CsSSe2V (No. 2) by GGA-PBEsol -> compression modulus 18 GPa
Ga2InN4Sc (No. 12) by HSE06 -> calculated minimum direct band gap 3.126 eV
O3Po4S5 (No. 215) by r²SCAN -> ΔE_f 0.05 eV per atom
Sn4S7O (R3m) by MACE-MPA-0 (machine-learned potential) -> transverse elastic wave velocity in the polycrystal 2.505 km/s, Debye temperature from elastic constants 291.8 K
YNiSiN, (100) film, about 7 Å thick (on the ordered crystal's own axes), with Co for the outermost Ni by HSE06 -> electron work function 3.54 eV
Ag3Pt2 (No. 139), (101) face, 11.0 Å film by r²SCAN -> calculated bandgap 0.00 eV
La2Cu4AlSn3 (C222), Ga substituting for Sn (4-fold site), 1 in 9 by r2SCAN+SOC -> substitution energy 0.05 eV
Nb2Rh (No. 140) by vdW-DF-C09 -> near-Fermi-level density of states (DOS, window half-width ≈ 0.2 eV) 0.837 states/eV per atom